DFT results

r2SCAN on HSE06 geometries predicts that a Mn_Ga-N_i pair in GaN (charge -1, spin 2, about Cs symmetry, nucleus: Ga with 4 N at 1.89 to 1.96 Å, 3.21 Å from the atom with the most spin, mean of 2 alike) has an e²qQ/h for ⁶⁹Ga of -13.7 MHz and a local spin population from Voronoi analysis of 0.008 electrons.